Calculated properties

r2SCAN+rVV10 predicts that a surface Hf atom (bonded to 6 O, and to Cl of the adsorbate; 1.3 Å below the adsorbate-free surface's top heavy atom; one of 4 alike) beside reacted PCl3 (split into Cl2P (on Hf and O) and Cl (on Hf)) on bare m-HfO2(-111) surface (surface coverage 0.76 nm⁻²) (remark: other products may be lower) has a distance from Hf to its nearest bonded O neighbour of 2.04 angstrom, a longest Hf-O bond distance of 2.19 angstrom and a distance from surface Hf to the bonded Cl atom of the adsorbate of 2.62 angstrom.